Calculations on Sc3GeN2 [P63/mmc, hexagonal] (3 GPa) with DFT (r2SCAN) yield a DOS near EF (about ±0.4 eV) of 0.193 states/eV per atom. Calculations on H8N2ClF [F-43m, cubic] with PET-MAD-S 1.6+D3(BJ) (machine-learned potential) yield a heat of formation of -0.8 eV atom⁻¹.